Formula	Symmetry	Functional	Remark	Result	observed
AcPt₂Sn₂(112) surface	I4/mmm	r2SCAN	-	γ_surf 0.82 J m⁻²	-
Zr2Ga2SiTe	Cmcm	r²SCAN+rVV10	-	V/N 19.6 A^3/atom	-
PbCe2N2	I4/mmm	r2SCAN	-	ΔEf -1.34 eV/atom	-
Ga₃InAs₄ (ε = +0.45%)	-	golden rule with model ε(q) on k·p from HSE with spin-orbit coupling, exact exchange interpolated by composition	-	log10 of the direct electron Auger coefficient Cn -30.25 cm⁶/s	-
1T'-tantalum ditelluride	C2/m	r²SCAN+rVV10	-	exfoliation energy 26.9 meV Å⁻²	-
Ba₂ScGaO₅	Imma	r2SCAN	-	mass density 5.67 g/cm3; cohesive energy 5.83 eV/atom	-
ilmenite-type NaNbO3	R-3	r2SCAN	-	magnetic moment per atom 0.00 μB per atom	-
cubic Laves phase SrPd₂(100) surface	Fd3̄m	r2SCAN	-	E_vac − EF 3.05 eV	-
cubic perovskite rubidium magnesium fluoride	Pm3̄m	DD-r²SCANH with spin-orbit coupling	-	theoretical energy gap 13.31 eV	-
Zr2Os3Ir	Cmcm	r2SCAN	-	mass density 15.64 g/cm3; energy above the lowest-energy combination of other phases 14 meV atom⁻¹; cohesive energy 7.67 eV/atom; total DOS at the Fermi energy 0.79 per eV per atom	-
InP: InP with 1 Be, 1 Mg and 2 H added, and 2 In removed, structure 841a49	-	PBEsol	-	energy relative to the initial configuration -0.40 eV	-
Sr₃Ir₄Sn₄(110) surface	I4̄3m	r²SCAN+rVV10	-	γ_surf 1.31 J m⁻²	-
YNiGe₂(131) surface	Cmcm	PET-MAD	-	transition-state energy for H₂ dissociation (MLIP energies and geometries) -0.26 eV; non-dissociative H₂ adsorption energy for structures optimised and evaluated with a machine-learning interatomic potential -0.56 eV; dissociative adsorption energy of H₂ with fragments on neighboring sites, relaxed and evaluated with a machine-learned potential -0.52 eV	-
NpCu₄Si₂	Cmmm	r2SCAN	-	V/N 14.7 A^3/atom	-
Ca₃Cu₂Si₂(100) surface	C2/m	r2SCAN	-	γ_surf 0.49 J m⁻²	-
SiB₂O₅	P4̄2₁m	PBEsol	-	mass density 1.58 g/cm3	-
calcium orthovanadate	C2/m	r2SCAN	-	mass density 3.46 g/cm3; energy above the lowest-energy combination of other phases 0 meV atom⁻¹; cohesive energy 6.02 eV/atom	Ca3V2O8 (II, trigonal, R3c): density 3.172 g/cm³
Ge, doped with 10^20.2 cm⁻³ Al, grown at 600 °C	-	r²SCAN	an upper limit	base-10 logarithm of the compensating charge per cubic centimeter 12	-
GeF2(OEt)2, 200 °C	-	PBE-D3	-	reaction energy (oxide surface) -0.10 eV; log₁₀ of the selectivity S for oxide -0.56; log₁₀(exposure to coat the hole/(Pa·s)) 4.31; decimal logarithm of the fractional coverage on the more slowly coated surface -0.24	-
Y3Si5 on Si, 1/3 Sn in plane 1, doped to 2 × 10²⁰ cm⁻³	-	PBE	-	electron barrier Φe 0.0571 eV; ideal work of adhesion 2.62 J m⁻²; penetration of EF into the bands of the slab 0.00 eV; log10 of the p-type specific contact resistivity -8.17 Ω cm²	-
EuPd₂PtP	P4/nmm	r2SCAN	-	theoretical energy gap 0.00 eV	-
KLaGeSe4	P21	DD-RSH-CAM with spin-orbit coupling	-	theoretical energy gap 3.04 eV	-
hcp zinc	-	r2SCAN	-	theoretical energy gap 0.00 eV	band gap 0 eV (a metal, no gap)
H-Si(O)-S-Si-Cl dimer structure at +2% strain	-	PBE	-	strain and steric energy 1.06 eV per dimer; ionization potential 5.39 eV	-